Simulation summary

Q: What does GGA-PBE give for AlBMo MAB phase?
A: The DOS near EF (about ±0.4 eV) is 0.228 states/eV per atom.

Q: What does optB88-vdW give for neutral interstitial H in SRO (Cmcm, no. 63) (supercell size: 30 atoms)?
A: The DOS near EF (about ±0.4 eV) is 0.631 states/eV per atom.

Task: estimate the LDA result for a Sb atom occupying a Se lattice site (next to 3 W) in Se4SnW (P-6m2, no. 187) (x_Sb = 6.25%) (remark: doubtful: the average over energy may be far from the value at the Fermi level itself, and can even change the other way).
Answer: DOS near EF (about ±0.4 eV) 0.342 states/eV per atom

Task: estimate the r²SCAN result for GeMoSi3W (Amm2, no. 38).
Answer: DOS near EF (about ±0.4 eV) 0.114 states/eV per atom

Q: What does r²SCAN give for a P atom occupying a N lattice site (site 4 of 4) in Mo5N8W3 (P-6m2, no. 187) (x_P = 12.5%)?
A: The DOS near EF (about ±0.4 eV) is 0.403 states/eV per atom.

Q: What does r2SCAN+rVV10 give for Ir2Si2TaZr (Pmn2_1, no. 31)?
A: The DOS near EF (about ±0.4 eV) is 0.445 states/eV per atom.

Task: estimate the PW91 result for KNa3 (Fm-3m, no. 225).
Answer: DOS near EF (about ±0.4 eV) 0.536 states/eV per atom

Task: estimate the LDA result for a Bi atom occupying a Mn lattice site in a sheet of manganese thiogallate (1-in-4 replacement).
Answer: DOS near EF (about ±0.4 eV) 0.268 states/eV per atom, electron spin polarization in an energy window around EF 10.23 %, total magnetization of the cell 13.78 μ_B and highest spin moment of any atom 4.419 μ_B